DFT results

SnCdS2 (R3m, No. 160) (-1.5% strain applied along the [1-100] axis) was studied in PBE+D3(BJ), where its mean atomic volume equals 26.8 Å3/atom.

Within PET-MAD-S 1.6 (machine-learned potential), InAgSTe (I212121, No. 24) (-2.25% strain applied along the [010] axis) is found to have a mean atomic volume of 28.7 Å3/atom.

Within PBE, ZrGe3O8 (Cm, No. 8) is found to have a mean atomic volume of 12.2 Å3/atom.

TiZr (Pm-3m, No. 221) (under 5 GPa) was studied in rSCAN, where its mean atomic volume equals 18.9 Å3/atom.